First-principles data

Formula & Symmetry & Functional & Result \\
\hline
Nd3O7Sb & Cmcm & r2SCAN meta-GGA & Nd 5d orbital occupancy per atom 1.2; band center ε_5d − E_VBM of occupied Nd states -2.25 eV; Sb 5s orbital occupancy per atom 0.7; band center ε_5s − E_VBM of occupied Sb states -7.87 eV; Sb 5p orbital occupancy per atom 1.1; band center ε_5p − E_VBM of occupied Sb states -4.44 eV \\
C40 Ge2Nb & - & r2SCAN meta-GGA & Nb 4d orbital occupancy per atom 4.5; occupied Nb 4d band centre relative to E_F -2.65 eV; Ge 4s orbital occupancy per atom 1.3; occupied Ge 4s band centre relative to E_F -8.85 eV; Ge 4p orbital occupancy per atom 2.6; occupied Ge 4p band centre relative to E_F -4.00 eV \\
GeHf2Nb & P4/mmm & r2SCAN meta-GGA & Ge 4p orbital occupancy per atom 3.0; occupied Ge 4p band centre relative to E_F -2.92 eV \\
BaCsS4Ta & P21/m & r2SCAN+rVV10 & Cs 5p orbital occupancy per atom 6.0; band center ε_5p − E_VBM of occupied Cs states -7.13 eV; Ba 5p orbital occupancy per atom 6.0; band center ε_5p − E_VBM of occupied Ba states -11.79 eV; Ta 5d orbital occupancy per atom 3.7; S 3p orbital occupancy per atom 4.8 \\
P6Pu5U & C2/m & r2SCAN meta-GGA & U 6d orbital occupancy per atom 2.5; U 5f orbital occupancy per atom 2.9; occupied U 5f band centre relative to E_F -0.59 eV; Pu 6d orbital occupancy per atom 2.3; Pu 5f orbital occupancy per atom 5.2; occupied Pu 5f band centre relative to E_F -1.11 eV \\
Sc4MgC2Sb & P-6m2 & r2SCAN meta-GGA & Sc 3d orbital occupancy per atom 1.8; C 2p orbital occupancy per atom 3.5; occupied C 2p band centre relative to E_F -2.30 eV; Sb 5s orbital occupancy per atom 1.7; occupied Sb 5s band centre relative to E_F -9.71 eV; Sb 5p orbital occupancy per atom 3.6 \\
BaVOF4 & Pca21 & r2SCAN+U & Ba 5p orbital occupancy per atom 6.0; band center ε_5p − E_VBM of occupied Ba states -10.95 eV; V 3d orbital occupancy per atom 2.8; band center ε_3d − E_VBM of occupied V states -3.66 eV; O 2p orbital occupancy per atom 4.8; band center ε_2p − E_VBM of occupied O states -3.67 eV \\
Ga2LaPd2 & P4/nmm & r2SCAN meta-GGA & Ga 4s orbital occupancy per atom 1.2; occupied Ga 4s band centre relative to E_F -6.55 eV; Ga 4p orbital occupancy per atom 2.1; occupied Ga 4p band centre relative to E_F -2.65 eV \\
AgAl2Pd & P4/mmm & r2SCAN meta-GGA & Pd 4d orbital occupancy per atom 9.4; occupied Pd 4d band centre relative to E_F -4.36 eV; Ag 4d orbital occupancy per atom 9.7; occupied Ag 4d band centre relative to E_F -6.22 eV; Al 3p orbital occupancy per atom 2.4; occupied Al 3p band centre relative to E_F -4.38 eV \\
AuRbTe & P63/mmc & r2SCAN+rVV10 & Te 5p orbital occupancy per atom 4.8; occupied Te 5p band centre relative to E_F -3.11 eV \\
IrBrCl3 & Cc & r2SCAN+rVV10 & Ir 5d orbital occupancy per atom 7.2; occupied Ir 5d band centre relative to E_F -3.22 eV; Br 4p orbital occupancy per atom 5.1; occupied Br 4p band centre relative to E_F -2.31 eV; Cl 3p orbital occupancy per atom 5.2; occupied Cl 3p band centre relative to E_F -3.48 eV \\
C16H14N4O & P21 & r2SCAN+rVV10 & N 2p orbital occupancy per atom 3.2; band center ε_2p − E_VBM of occupied N states -4.28 eV \\
Ca3Ir2La & C2/m & r2SCAN meta-GGA & La 5d orbital occupancy per atom 2.3; occupied La 5d band centre relative to E_F -2.15 eV; La 4f orbital occupancy per atom 0.2; occupied La 4f band centre relative to E_F -1.61 eV; Ir 5d orbital occupancy per atom 8.5; occupied Ir 5d band centre relative to E_F -2.07 eV \\
AlNbTiV & F-43m & r2SCAN meta-GGA & Al 3p orbital occupancy per atom 2.6; occupied Al 3p band centre relative to E_F -2.34 eV \\
Ge6Rh4Sr & I-42m & r2SCAN meta-GGA & Rh 4d orbital occupancy per atom 8.4; occupied Rh 4d band centre relative to E_F -3.34 eV; Ge 4s orbital occupancy per atom 1.5; occupied Ge 4s band centre relative to E_F -8.98 eV; Ge 4p orbital occupancy per atom 2.6; occupied Ge 4p band centre relative to E_F -3.57 eV \\
FeO4Rb2Tl & I-4 & r2SCAN+U & Rb 4p orbital occupancy per atom 5.9; band center ε_4p − E_VBM of occupied Rb states -9.88 eV; Tl 6s orbital occupancy per atom 0.8; band center ε_6s − E_VBM of occupied Tl states -5.40 eV; Tl 6p orbital occupancy per atom 0.8; band center ε_6p − E_VBM of occupied Tl states -2.84 eV \\